Calculations on Al-site Tc (Tc_Al) in wurtzite aluminium nitride (P6₃mc) (charge -1, spin 5/2, about C3v symmetry, nucleus: N with 3 Al at 1.83 to 1.84 Å and 1 Tc at 2.15 Å, 2.15 Å from the atom with the most spin, mean of 3 alike) with DD-PBE0 on HSE06 geometries yield an isotropic ¹⁴N hfcc of 2.02 MHz, a nitrogen-14 anisotropic hyperfine parameter (A∥ − a)/2 of -0.11 MHz, a ¹⁴N quadrupole coupling constant e²qQ/h of 0.30 MHz and a local spin population from Voronoi analysis of 0.179 electrons.